Hf3ZrN4 in Pm-3m, O substituting for N (next to 6 Hf), 1 in 16 by DFT (r2SCAN) (remark: doubtful: it includes the strain energy of another functional's geometry) -> substitution energy -0.94 eV
NbTa2C3 in P-3m1, point defect Sn_Nb, 1 in 4 by DFT (r2SCAN) -> substitution energy 5.79 eV
Sr2NBr in R-3m, point defect C_N, 1 in 7 by PBEsol+D3(BJ) (remark: doubtful: it includes the strain energy of another functional's geometry) -> substitution energy 4.20 eV
cubic diamond (C), point defect Si_C, 1 in 32 by WC -> substitution energy 3.87 eV
Ti2ZrPb3O9 in P4mm, point defect Bi_Pb (site 3 of 3), 1 in 6 by DFT (PBE) -> substitution energy 1.39 eV
VWSe2Te2 in P-6m2, point defect I_Te, 1 in 8 by DFT (PBE) (remark: doubtful: it includes the strain energy of another functional's geometry) -> substitution energy -0.03 eV
orthorhombic CrB, point defect C_B, 1 in 12 by AM05 (remark: doubtful: it includes the strain energy of another functional's geometry) -> substitution energy 1.46 eV
Zr5HfN6 in P-1, point defect Sc_Zr (site 2 of 3), 1 in 10 by DFT (r2SCAN) -> substitution energy -0.74 eV